We ran r²SCAN+rVV10 with HSE06 band edges on PtSe2 on SnSe2 (remark: this method failed a lab check: barrier for holes) and found that its valence band offset Ev(SnSe2) − Ev(PtSe2) is -0.678 eV.
We ran r²SCAN+rVV10 with HSE06 band edges on 1L-YOI/1L-PtTe2 (remark: this method failed a lab check: barrier for holes) and found that its valence band offset Ev(PtTe2) − Ev(YOI) is 2.37 eV.
We ran r²SCAN+rVV10 with HSE06 band edges on 1L-Bi2Se3/1L-WSeS (remark: this method failed a lab check: barrier for holes) and found that its valence band offset Ev(WSeS) − Ev(Bi2Se3) is 0.386 eV.
We ran r²SCAN+rVV10 with HSE06 band edges on 1L-PtSSe/1L-phosphorene (remark: this method failed a lab check: barrier for holes) and found that its valence band offset Ev(phosphorene) − Ev(PtSSe) is 0.583 eV.